Nb3W2Mo [Amm2]
functional: PBEsol+DMFT
largest lasting magnetic moment of any d shell in the paramagnetic regime: 0.043 μ_B
largest equal-time local magnetic moment of any d shell: 1.746 μ_B
quasiparticle mass renormalisation: 1.065